r²SCAN predicts that Co1 Ni5 V2 [I4/mmm] (remark: doubtful) has a magnetic moment of 0.15 μB/atom.
GGA-PBEsol gives a neutral Hf-on-Zr antisite (site 3 of 3) in Hf3Zr3CN5 [Pmm2] (24-atom cell, from the pure elements) a formation energy of 0.12 eV.
GGA-PBEsol predicts that KRhTe2 [R3m] has a formation energy of -0.61 eV/atom.
HSE gives Ni_Ag in Ag1 Ba1 Pd1 Sr1 [F-43m] (substituted fraction x = 1/8) (remark: doubtful: it includes the strain energy of another functional's geometry) a substitution energy of 0.84 eV.
r²SCAN gives Pd4 Rh1 Sc5 [P4/mmm] a lattice constant a of 3.293 Å, a lattice constant c of 16.22 Å, a density of 7.112 g/cm³, a mean distance to the nearest neighbour of 2.834 Å and a shortest distance between two atoms of 2.815 Å.
GGA-PBEsol predicts that Rh3 Ta1 [P6_3/mmc] has a density of states within about 0.4 eV of the Fermi level of 0.587 states/eV per atom.
GGA-PBEsol predicts that a (110)-oriented Cr3 V5 surface [P4/mmm] (4.1 Å slab) has a work function of 4.74 eV.
PBEsol+U gives Sn_Nb in Al1 Nb1 O5 Sr1 [C2/c] (substituted fraction x = 1/4) a theoretical widest gap near the Fermi level of 3.344 eV and a theoretical gap between filled and empty levels of 0.000 eV.
r2SCAN+SOC gives Au substituting for Ag (next to 2 Ag, 6 Al, 2 Mo and 2 Nb) in NbMoAg2Al4 [Pmm2] (1 in 8) a density of states within about 0.4 eV of the Fermi level of 0.620 states/eV per atom.
HSE gives the (010) surface of InAl4As3Sb2 [Imm2] (8.4 Å film) a theoretical band gap of 1.40 eV.
MS-PBEl gives La1 Si4 Sr1 [I-4m2] (remark: doubtful: it includes the strain energy of another functional's geometry) a formation energy of -0.45 eV/atom.
rVV10 gives Bi_Ta in S8 Ta1 Zr3 [R-3m] (substituted fraction x = 1/4) a substitution energy of 1.94 eV.
PBEsol+SOC predicts that HfNbMnCo [F-43m] has a density of states within about 0.2 eV of the Fermi level of 0.632 states/eV per atom, a largest spin moment on one atom of 0.955 μB and a largest orbital moment on one atom, in size of 0.061 μB.
r²SCAN predicts that the (010) surface of CaAs2 [P21/m] (3.8 Å film) has a mean distance to the nearest neighbour of 2.546 Å, a distance between the film's outermost nuclei of 2.155 Å and a shortest distance between two atoms of 2.371 Å.
r2SCAN+D3(BJ)-ATM predicts that a (10-10)-oriented Mg1 O6 Sc2 Sn1 surface [P-3m1] (8.7 Å slab) has an electron affinity of 3.67 eV.
GGA-PBEsol predicts that V_Pt[0] (site 1 of 4) in Co1 Ni3 Pt4 Si8 [Pm] (supercell of 32 atoms) has a density of states within about 0.4 eV of the Fermi level of 0.266 states/eV per atom.